Calculated properties

NH$_{2}$/NH-terminated amorphous Si$_{3}$N$_{4}$ (4.3 NH$_{2}$/nm², 4.3 NH/nm²), reaction Mo(CO)6 → Mo(CO)5* + CO at a full inhibitor layer of 1,2,4-triazole (bound by triazole + NH2* → C2H2N3* + NH3; 3.4 per nm²), less one molecule per cell,, cell footprint 1.16 nm² by r²SCAN+rVV10 (remark: one patch of a glass that a learned potential made; the slab has a lower form) -> Bader charge of the reacting N atom at the transition state -1.59 e, Bader charge of the reacting Mo atom at the transition state 1.42 e, Bader charge of the reacting C atom at the transition state 1.12 e